First-principles data

compound, symmetry, case, functional, remark, result, lab value
Ga2CuAg, No. 25, -, r2SCAN+rVV10, -, atomic volume 15.1 A^3/atom, -
NaCaAt3, P63/mmc, at 3 GPa, DFT-HSE06, -, calculated band gap E_g 2.30 eV, -
SnAl2ZnSb4, No. 121, -, DFT (LDA), -, calculated band gap E_g 0.27 eV, -
KRbAl2S4, Pm, -, DFT-r2SCAN, -, lowest zone-center optical phonon frequency (negative if imaginary) 30.10 cm⁻¹; one-third of the trace of the high-frequency dielectric tensor 2.997; directionally averaged long-wavelength refractive index 1.731, -
WMoGeSi3, Cm, -, DFT-PBEsol, -, resistivity ρ at 300 K 14.3 μΩ cm, -
AlZr3CN, No. 164, -, SCAN+rVV10, -, calculated band gap E_g 0.00 eV, -
Mg3N2, No. 194, "ε_biax = +3% in the (0001) plane, all other strains zero", DFT-PBEsol, -, calculated band gap E_g 1.11 eV, "unstrained Mg3N2 (anti-bixbyite, Ia-3): band gap = 2.8 eV"
Al2Ga2As3Sb, No. 35, -, DFT (LDA), -, atomic volume 23.7 A^3/atom, -
Pb2Ge2SeSTe2, Pm, -, DD-RSH-CAM+SOC, "doubtful: the cells may differ in a second way, such as a distortion that only some of them made, so their differences needn't come from the stated change", calculated band gap E_g 0.88 eV, -
SnZr3STe7, P3m1, -1.2% biaxial strain in the (0001) plane, M06-SX, -, density of states within about 0.4 eV of the Fermi energy 0.151 states/eV per atom, -
PtTaSi, No. 186, -, DFT-PBEsol, -, "elastic constant C33 220.6 GPa; elastic constant C44 73.57 GPa; directionally averaged bare plasma frequency 3.684 eV; bare in-plane plasma frequency ω_p,ab 3.800 eV; Drude plasma frequency for light polarized along c 3.441 eV; ρ × λ (directional average) 13.29 10⁻¹⁶ Ω m²", -
Tl2Cu2STe3, No. 5, -, optB88-vdW, -, density of states within about 0.2 eV of the Fermi energy 0.169 states/eV per atom, -
LaPt3Zn2, P6/mmm, -, SevenNet-0 (machine-learned potential), -, E_f -0.85 eV/atom, -
Nb6C3N, No. 146, -, MACE-MPA-0 (machine-learned potential), -, K_0 268 GPa, -
ScMnNiPt, F-43m, -, DFT (LDA), -, net magnetization 1.05 μB/atom, -
Al4InP4As, No. 160, uniaxial strain ε = -1% along [1-100], DFT-PBEsol, without LO-TO splitting, highest-frequency Γ mode without LO–TO splitting 462 cm⁻¹, -
Ag2KRbTe2, No. 164, -, DFT-r2SCAN, -, lowest zone-center optical phonon frequency (negative if imaginary) 37.44 cm⁻¹; Tr(κ_L)/3 at 300 K 1.301 W m-1 K-1; κ_lat ⊥ c at 300 K 1.644 W m-1 K-1; lattice thermal conductivity parallel to c (300 K) 0.615 W m-1 K-1; mean κ_lat of the monoisotopic crystal at T = 300 K 1.308 W m-1 K-1, -
Nb5TaSi2, No. 115, -, PET-MAD-S 1.6 (machine-learned potential), -, aggregate shear-wave velocity V_S 2.790 km s⁻¹; elastic Debye temperature θ_D 362.5 K, -
PdNa2O2, No. 36, -, r2SCAN0, -, calculated E_g (direct) 5.025 eV, -
Al3CuNiPt, No. 99, -, HSE12, -, calculated band gap E_g 0.00 eV, -
CuSiO3, No. 51, biaxially strained by +1% in the (001) plane, r2SCAN-L, not the ground state, maximum local spin moment 0.669 μ_B, -
Al3Fe, No. 136, -, DFT-PBEsol, -, lowest zone-center optical phonon frequency (negative if imaginary) 111.9 cm⁻¹, -
Ti3Ta5C4, No. 8, -, DFT-HSE06, -, E_f -0.77 eV/atom, -
CsTaF3, Pm-3m, on the lattice of CsVF3, DFT-HSE06, "doubtful: the cells may be in different spin or electronic states, so their differences needn't come from the stated change", largest normal-mode wavenumber at the simulation cell's Brillouin-zone center 458.4 cm⁻¹, -
Mo2W5, R-3m, -, DFT (LDA), -, atomic volume 15.3 A^3/atom, -
SrBa2S3, No. 71, -, DFT-HSE06, -, E_f -2.31 eV/atom, -
Ce2N2Te, No. 164, -, DFT-PBEsol, -, atomic volume 19.7 A^3/atom, -
Ni3Zn3Si, R-3m, -, DFT-HSE06, -, elastic constant C44 44.24 GPa; polycrystalline Poisson's ratio ν (Hill average) 0.360; longitudinal acoustic velocity (polycrystalline average) 5.218 km s⁻¹; aggregate shear-wave velocity V_S 2.443 km s⁻¹; elastic Debye temperature θ_D 350.1 K, -
CSi3, Cm, -, HISS, -, atomic volume 14.3 A^3/atom, -
Hg8S5Te3, No. 156, -, DFT-PBEsol, -, atomic volume 28.6 A^3/atom, -
Al2Te2ClBr, No. 8, -, PET-OMAD-S+D3(BJ) (machine-learned potential), -, arithmetic mean of the Voigt and Reuss shear moduli 10.41 GPa; isotropic Young's modulus in the Voigt–Reuss–Hill (VRH) scheme 26.36 GPa; polycrystalline Poisson's ratio ν (Hill average) 0.266, -
Zn4CdO5, No. 160, biaxially strained by +3% in the (0001) plane, r2SCAN+rVV10, -, calculated E_g (direct) 0.596 eV, -